Simulation summary

Compound; System; Method; Remark; Result
otherwise clean InP(001)-2×4 with mixed dimers; "reaction AsH3(g) + Cl* → AsH2* + HCl(g) (exchange with a surface group; the molecule's H atom bonds to the surface group's Cl atom, and the rest of the molecule stays on the surface) at a surface In atom, a neighbouring P bears H, 2.77 nm² cell"; ωB97M-V//r²SCAN+rVV10; not checked against measurements; "adsorption energy before reaction (negative if bound) -0.52 eV; reaction energy (from the separated reactants to the separated products) 0.63 eV; reaction energy (from the separated reactants to the adsorbed products, before desorption) 0.36 eV; desorption energy of the gaseous product 0.27 eV"
Si; complex of the iron interstitial and the hydrogen interstitial, N↑ − N↓ equivalent to 2 μB at q = +1 and 3 μB at q = 0, higher-lying local minimum at q = +1; DFT (r2SCAN); "the spin is unsure; this method missed its lab check"; "transition level above valence band (+1/0) 0.06 eV; transition level below conduction band (+1/0) 0.72 eV"
gas-phase reaction Fe(CO)4(NCMe) → Fe(CO)3(NCMe) + CO; NCMe: acetonitrile; a collision-limit estimate on r²SCAN-D4//PBE0-D3(BJ); "not checked against measurements; a ground state's spin is unsure"; "log10 of an upper bound on the high-pressure rate constant in s⁻¹ (200 °C) 4.6; log10 of an upper bound on the high-pressure rate constant in s⁻¹ (300 °C) 7.3; log10 of an upper bound on the high-pressure rate constant in s⁻¹ (400 °C) 9.1"
pristine TiN(100); "(2,4-dimethylpentadienyl)(ethylcyclopentadienyl)ruthenium adsorbed on a full inhibitor layer of pyridine (bound by pyridine → C5H4N* + ½ H2; 4.5 per nm²), less one molecule per cell,, lateral cell area 1.78 nm², under 10 Pa of gas"; transition-state theory on rev-vdW-DF2//r²SCAN+rVV10; "not checked against measurements; its electronic state is in doubt; with estimated vibrations"; log10 of the equilibrium fractional coverage by the intact molecule, ignoring reactions (250 °C) -10.0
(101)-oriented SiO₂ in the alpha-cristobalite phase with 4.9 surface F atoms per nm²; etch step (*O)3SiF + H(g) → (*O)2SiHF + *O• (H• breaking the Si-O back bond, from the Si side), 1.63 nm² slab model; transition-state theory on HSE06-D3(BJ)//r²SCAN+rVV10 with a ωB97M-V cluster correction; "r2SCAN+rVV10 missed its lab check on barriers; a lower path may exist; semilocal DFT tends to lower or remove radicals' barriers; the saddle may be that of another motion"; "log10 of the rate of crossing the barrier in s⁻¹ (from the gas at 1 Torr, per free site, 25 °C) -29.5; log10 of the rate of crossing the barrier in s⁻¹ (from the gas at 1 Torr, per free site, 250 °C) -14.7; log10 of the rate of crossing the barrier in s⁻¹ (from the gas at 1 Torr, per free site, 600 °C) -6.9"
non-crystalline In–Ga–Zn oxide with [In]:[Ga]:[Zn] = 1:3:2; "O atom (bonded to 2 Ga and 1 Zn; 2.50 Å from the defect) at interstitial H (charge -1; as H on metal; nearest metals Ga at 1.6 Å, Zn at 1.8 Å, Ga at 3.0 Å, Ga at 3.3 Å and Zn at 3.4 Å)"; HSE06 on r²SCAN geometries; "such values missed their lab check; a learned potential made the glass; usually not the lowest form at this charge"; quadrupole coupling C_Q of ¹⁷O 5.31 MHz
non-crystalline In–Ga–Zn oxide with [In]:[Ga]:[Zn] = 1:3:6; "O atom (bonded to 3 Zn; 2.72 Å from the defect) at an O vacancy (charge +2; the missing O was bonded to 1 In, 1 Ga and 1 Zn; nearest metals Ga at 2.3 Å, Zn at 2.4 Å, In at 2.5 Å, Ga at 2.7 Å and Zn at 3.2 Å)"; HSE06 on r²SCAN geometries; "such values missed their lab check; a learned potential made the glass"; quadrupole coupling C_Q of ¹⁷O 4.64 MHz
second transition state in the aqueous cleavage of the Si-Cl bond of SiH3-Cl by water; "3 further explicit waters, in pure water, associative path; at this point: Si-Cl breaks and H transfer"; ωB97M-V/SMD//B3LYP-D4; -; "Si-Cl Wiberg bond order (bond to the leaving group) 0.33; intrinsic atomic orbital charge on the central Si 0.92 e; intrinsic atomic orbital charge on the leaving Cl -0.70 e"
F_Rh defect 5.2 Å below the Rh(110) surface; -; rev-vdW-DF2; -; "height of F above the clean surface's top atoms -4.77 Å; displacement of F from the lattice site 0.46 Å; distance from F to the nearest Rh 2.19 Å; Bader charge of F -0.66 e; largest displacement of a host atom 0.06 Å"
process HF + Sn(OH)₂(CH₃)(OSn(OH)₃) → Sn(OH)₃(CH₃) + SnF(OH)₃ in the aqueous phase; undissociated species, c = 1 mol/L, pure H2O as implicit solvent only; PBE0-D3(BJ)/SMD//B3LYP-D4; "checked against only a few measurements; the continuum hydrates HF too weakly"; Gibbs energy of reaction at 25 °C -28.5 kJ/mol
the aqueous equilibrium [B(OH)3] + C4H6O6 ⇌ [B(C4H4O6)(OH)] + 2 H2O; ligand, in any protonation state: L-tartrate; ωB97M-V/SMD//B3LYP-D4 with 12 explicit outer waters plus a DLPNO-CCSD(T) correction found without them; not checked against measurements, and ωB97M-V/SMD's mean absolute error on binding constants is 1.8 log units; log10 of the equilibrium constant at 25 °C -1.0
4H-SiC(0001) slab whose top-layer Si atoms are each capped with a single H; "etch step (*C)2SiF2 + HF(g) → (*C)SiF3 + *CH (HF breaking the Si-C back bond; once the site has reacted with 1 HF), 0.98 nm² slab model"; transition-state theory on HSE06-D3(BJ)//r²SCAN+rVV10; "r2SCAN+rVV10 missed its lab check on barriers; on the hexagonally stacked one of this polytype's two terraces"; "log10 of the rate of crossing the barrier in s⁻¹ (from the gas at 1 Torr, per free site, 25 °C) -30.5; log10 of the rate of crossing the barrier in s⁻¹ (from the gas at 1 Torr, per free site, 250 °C) -16.4; log10 of the rate of crossing the barrier in s⁻¹ (from the gas at 1 Torr, per free site, 600 °C) -8.8; log10 of the rate constant of crossing the barrier in s⁻¹ (from the adsorbed state, 25 °C) -24.4; log10 of the rate constant of crossing the barrier in s⁻¹ (from the adsorbed state, 250 °C) -9.2"
N on O's site in amorphous In-Ga oxide (In:Ga = 1:1); at an O site originally bonded to Ga at 1.84 Å, Ga at 1.85 Å, In at 2.18 Å; hybrid DFT (HSE06); "a learned potential made the glass; not checked against measurements, and a related check on crystals missed; a single hole may be bound too weakly; one site in one model"; effective correlation energy U 0.49 eV
polar o-phase (Pca21) ZrO₂ (001) film with 7 layers of metal ions and vacuum on both sides; bulk polarization along c, pristine surfaces, named by the polarization of the unrelaxed slab; LDA on r²SCAN+rVV10 geometries; "not checked against measurements; the film left that phase as it relaxed, and what it became depends on the search"; "excess energy per surface area (mean of both faces, relative to the crystal) 1.801 J/m²; energy relative to the bulk monoclinic (P21/c) phase 468.8 meV per cation; vacuum level at the polarization's positive face minus that at its negative face 0.04 eV"
elementary step CH₃CCH* → CH₃CC* + H* over the silicon-terminated (021) facet of C49-phase TiSi₂ (axis convention a < c < b); -; r²SCAN+rVV10//rev-vdW-DF2; the same calculation in rev-vdW-DF2 missed its lab check; "activation barrier from the adsorbed reactant 0.57 eV; energy of the transition state relative to the gas-phase reactant -1.86 eV"
amorphous InGaZnO₄ (a-InGaZnO₄); "In atom (bonded to 5 O; 3.51 Å from the defect) at interstitial H (charge -1; as H on metal; nearest metals Ga at 1.6 Å, Zn at 1.7 Å, In at 2.9 Å, Zn at 3.0 Å and Zn at 3.5 Å)"; HSE06 on r²SCAN geometries; "such values missed their lab check, which had only other elements; a learned potential made the glass; usually not the lowest form at this charge; includes a lasting rearrangement of the glass"; quadrupole coupling C_Q of ¹¹⁵In 338 MHz